Computed values

[r²SCAN ΔSCF on r²SCAN+rVV10 geometries] (0001)-oriented hexagonal La2O3 with a hydroxylated surface carrying 10.0 OH sites per nm², O atom (bonded to C, and to La of the surface; accepting an H bond from O) of intact adsorbed acetylacetone (enol), θ = 0.83 nm⁻² (remark: its lab check passed, but had no case like this; one of several forms of this termination; the surface is metastable, as it has a lower form; the substrate's O line converged slowly; at best metastable, as a reacted form is lower; a bond of the surface opens): O 1s BE shift from the substrate line (initial-state part only) = 1.23 eV